First-principles data

LAK on r²SCAN geometries gives an O atom (bonded to 1 In and 3 Zn; 3.00 Å from the defect) at interstitial H (charge -1; as H on metal; nearest metals Zn at 1.7 Å, Zn at 1.7 Å, Ga at 2.2 Å, In at 2.8 Å and In at 3.0 Å) in a-InGaZnO4 (remark: such values missed their lab check; a learned potential made the glass; usually not the lowest form at this charge) a ¹⁷O quadrupole coupling C_Q (eQV_zz/h) of -1.03 MHz.